Simulation summary

* tetragonal ordered CdTe0.5Se0.5 [P-4m2], In on the Cd site (InCd), substituted fraction x = 1/16: r2SCAN cell length a 4.513 Å, unit cell dimension c 6.336 Å, average distance from the impurity site to the 4 nearest atoms 2.819 Å, ΔV/V (per-atom volumes) 0.999 %
* orthorhombic InScYN3 (010) surface [Imm2], 7.0-Å-thick slab: MACE-MPA-0+D3(BJ) (machine-learned potential) specific surface energy 1.44 J/m^2
* zinc blende GaP (110) surface [F-43m], 5.8-Å-thick slab: PBE specific surface energy 0.80 J/m^2 [expt.: surface energy = 1.9 J/m² (zinc-blende, (110) face)]
* orthorhombic Pb2Cs2Br3Cl3 [Fmmm]: LDA electron effective mass 0.19 mₑ
* monoclinic Ga4Ca [C2/m]: PBEsol+D3 density of states within about 0.4 eV of the Fermi energy 0.236 states/eV per atom
* ZrCuSiAs [P4/nmm], neutral Cu-on-Si antisite, 32-atom cell, from the pure elements: PBE (remark: doubtful: it includes the strain energy of another functional's geometry) defect formation energy 0.88 eV
* tetragonal Sn4CaSrBa2O12 [I4/mmm]: LDA (remark: doubtful) orientationally averaged effective hole mass (harmonic average) 1.004 mₑ
* tetragonal Al2NiTi (100) surface [I4/mmm], 4.3-Å-thick slab: LDA E_vac − EF 4.43 eV